{"formula": "monoclinic MnAuSe₄", "sg": "P2/m", "xc": "r²SCAN", "mass per unit volume [g/cc]": 6.76, "formation energy ΔE_cp relative to the most competing phases [meV/atom]": 31, "cohesion energy [eV per atom]": 3.14, "density of states at the Fermi level [per eV per atom]": 0.23}
{"formula": "LuGeSe3", "sg": "R-3", "xc": "r2SCAN+rVV10", "mass per unit volume [g/cc]": 6.13, "formation energy ΔE_cp relative to the most competing phases [meV/atom]": 15, "cohesion energy [eV per atom]": 4.52}
{"formula": "orthorhombic KRh(CN)₂", "sg": "Amm2", "xc": "PBEsol", "mass per unit volume [g/cc]": 3.24, "density of states at the Fermi level [per eV per atom]": 0.01}
{"formula": "Zr4PtSi", "sg": "P4/nbm", "xc": "r²SCAN", "mass per unit volume [g/cc]": 8.15, "formation energy ΔE_cp relative to the most competing phases [meV/atom]": 73, "cohesion energy [eV per atom]": 6.27, "density of states at the Fermi level [per eV per atom]": 1.10}
{"formula": "UBN2", "sg": "P21/m", "xc": "r²SCAN", "mass per unit volume [g/cc]": 8.13, "formation energy ΔE_cp relative to the most competing phases [meV/atom]": 325, "cohesion energy [eV per atom]": 6.44, "density of states at the Fermi level [per eV per atom]": 0.35}
{"formula": "Sc2C", "sg": "P63mc", "xc": "r2SCAN+rVV10", "mass per unit volume [g/cc]": 3.18, "formation energy ΔE_cp relative to the most competing phases [meV/atom]": 16, "cohesion energy [eV per atom]": 5.95, "density of states at the Fermi level [per eV per atom]": 0.16}
{"formula": "rhombohedral Co₃GaSnS₂", "sg": "R-3m", "xc": "PBE", "mass per unit volume [g/cc]": 6.81, "formation energy ΔE_cp relative to the most competing phases [meV/atom]": 28}
{"formula": "rhombohedral Ce₄Co₃Ir₇B₄", "sg": "R-3m", "xc": "r²SCAN", "mass per unit volume [g/cc]": 13.62, "formation energy ΔE_cp relative to the most competing phases [meV/atom]": 36, "cohesion energy [eV per atom]": 6.47, "density of states at the Fermi level [per eV per atom]": 0.68}
{"formula": "KCu4(PO4)3", "sg": "P-1", "xc": "r²SCAN", "mass per unit volume [g/cc]": 4.04, "formation energy ΔE_cp relative to the most competing phases [meV/atom]": 1, "cohesion energy [eV per atom]": 4.82}
{"formula": "rhombohedral AgCrSe₂", "sg": "R3m", "xc": "r²SCAN", "mass per unit volume [g/cc]": 6.46, "formation energy ΔE_cp relative to the most competing phases [meV/atom]": 31, "cohesion energy [eV per atom]": 3.40}
{"formula": "Lu3Co4Al5", "sg": "Pm", "xc": "r²SCAN", "mass per unit volume [g/cc]": 7.83, "cohesion energy [eV per atom]": 4.51, "density of states at the Fermi level [per eV per atom]": 0.601}
{"formula": "monoclinic AgMgF₅", "sg": "P2₁/m", "xc": "r²SCAN", "mass per unit volume [g/cc]": 3.73, "formation energy ΔE_cp relative to the most competing phases [meV/atom]": 74, "cohesion energy [eV per atom]": 3.52}